DFT results

At the HSE06 hybrid DFT level, CoAgSn6 [R-3] shows a formation enthalpy of 0.19 eV/atom.